the aqueous cleavage of the Si-N bond of Si(NH2)3-NHSiH3 (a cluster model of silicon nitride) by two HF, 3 further explicit waters, etchant at 1 mol/L, its parts already together, an alternative to the lowest path found, associative path; PBE0-D3(BJ)/SMD//B3LYP-D4 (remark: this method missed its lab check; ωB97M-V's Si-N barriers are far below those from measured etch rates); ΔG‡(25 °C, largest rise from reactants or any earlier minimum) 46.2 kJ/mol
the aqueous cleavage of the Si-O bond of Si(OSi(OH)3)2(OH)-OSi(OH)3 (a cluster model of SiO2) by HF2⁻, 3 further explicit waters, etchant at 1 mol/L, associative path; LC-ωPBE-D3(BJ)/SMD//B3LYP-D4 (remark: this method missed its lab check); ΔG‡(25 °C, largest rise from reactants or any earlier minimum) 52.5 kJ/mol; lg(k/s⁻¹) per bond from Eyring theory at 25 °C and c(etchant) = 1 mol/L 3.6
cleavage of the Hf–O bond by H3PO4 in water for the Hf(OH)2F-OHf(OH)3 cluster model of HfO2, 3 additional explicit water molecules, 1 M etchant, alternative to the lowest pathway found, incoming group binds to the metal first; ωB97M-V/C-PCM//B3LYP-D4 (remark: this method missed its lab check; the vibrations don't confirm a saddle; the metal has fewer neighbors than in many solids, so may react far more easily than its film; the metal may hold too few waters; ωB97M-V's barriers on metals are below measured ones; forms with a further bridge, which can be much lower, were left out); ΔG‡(25 °C, largest rise from reactants or any earlier minimum) 116.7 kJ/mol
hydrolysis of the Si–C bond of Si(CH3)2(OH)-CH3 (a low-k organosilicate cluster model) in aqueous solution, 3 further explicit waters, in pure water, dissociative path; ωB97M-V/C-PCM//B3LYP-D4 (remark: this method missed its lab check); ΔG‡(25 °C, largest rise from reactants or any earlier minimum) 213.1 kJ/mol; log10 k (Eyring, per bond, k in s⁻¹, 25 °C, pure water) -24.5
the aqueous cleavage of the Ga-P bond of Ga(OH)2(H2O)-PH2 (a cluster model of GaP) by OH⁻, 6 further explicit waters, etchant at 1 mol/L, an alternative to the lowest path found, hydrolysis; r2SCAN-D4/SMD//B3LYP-D4 (remark: this method missed its lab check; the metal has fewer neighbors than in many solids, so may react far more easily than its film; the metal may hold too few waters; ωB97M-V's barriers on metals are below measured ones); ΔG‡(25 °C, largest rise from reactants or any earlier minimum) 90.5 kJ/mol
the aqueous cleavage of the Si-Si bond of Si(SiH3)2(OH)-SiH3 (a cluster model of silicon) by F⁻, 6 further explicit waters, etchant at 1 mol/L, an alternative to the lowest path found, associative path; LC-ωPBE-D3(BJ)/SMD//B3LYP-D4 (remark: this method missed its lab check); ΔG‡(25 °C, largest rise from reactants or any earlier minimum) 87.7 kJ/mol
Si-O bond-breaking step in wet etching of low-k SiCOH (modeled by the Si(OSiH3)2(CH3)-OSiH3 cluster) by H3PO4 in water, 1 M etchant, 3 more waters treated explicitly, associative channel; PBE0-D3(BJ)/SMD//B3LYP-D4 (remark: this method missed its lab check); ΔG‡(25 °C, largest rise from reactants or any earlier minimum) 87.6 kJ/mol; lg(k/s⁻¹) per bond from Eyring theory at 25 °C and c(etchant) = 1 mol/L -2.6
cleavage of the Si–Ge bond by HF in water for the SiH2(GeH3)-GeH3 cluster model of SiGe, 1 M etchant, 3 more waters treated explicitly, associative channel; r2SCAN-D4/SMD//B3LYP-D4 (remark: this method missed its lab check; ωB97M-V's barriers for Ge and SiGe are far above those from measured etch rates); ΔG‡(25 °C, largest rise from reactants or any earlier minimum) 90.7 kJ/mol; lg(k/s⁻¹) per bond from Eyring theory at 25 °C and c(etchant) = 1 mol/L -3.1
aqueous cleavage of the Si-O bond of Si(CH3)3-OSi(OH)3 (a cluster model of a silylated oxide or low-k film) by water (helped by H3PO4), 3 more waters included explicitly, 1 mol dm⁻³ etchant, proceeds directly with no adduct; LC-ωPBE-D3(BJ)/SMD//B3LYP-D4 (remark: this method missed its lab check); ΔG‡(25 °C, largest rise from reactants or any earlier minimum) 97.5 kJ/mol; lg(k/s⁻¹) per bond from Eyring theory at 25 °C and c(etchant) = 1 mol/L -4.3
cleavage of the Si–O bond by HF in water for the Si(OSiH3)(OH)2-OSiH3 cluster model of SiO2, 1 further explicit water, etchant at 1 mol/L, associative path; r2SCAN-D4/SMD//B3LYP-D4 (remark: this method missed its lab check); ΔG‡(25 °C, largest rise from reactants or any earlier minimum) 70.0 kJ/mol; lg(k/s⁻¹) per bond from Eyring theory at 25 °C and c(etchant) = 1 mol/L 0.5
B-O bond-breaking step in the acid hydrolysis of borosilicate glass by aqueous H3O⁺ (cluster model BF2-OSi(OH)3), with 3 extra explicit water molecules and 1 M etchant, via an associative route other than the lowest route identified; PBE0-D3(BJ)/SMD//B3LYP-D4 (remark: this method missed its lab check; probably too high, as the hydronium must stay beside the bond); ΔG‡(25 °C, largest rise from reactants or any earlier minimum) 51.8 kJ/mol
reaction in which peracetic acid oxidizes the Ge–Si bond of the SiGe model cluster GeH(GeH3)2–SiH3 in water, one-step oxidation, [etchant] = 1 M, 3 extra explicit H2O; ωB97M-V/C-PCM//B3LYP-D4 (remark: this method missed its lab check; ωB97M-V's barriers for Ge and SiGe are far above those from measured etch rates); ΔG‡(25 °C, largest rise from reactants or any earlier minimum) 122.5 kJ/mol; lg(k/s⁻¹) per bond from Eyring theory at 25 °C and c(etchant) = 1 mol/L -8.7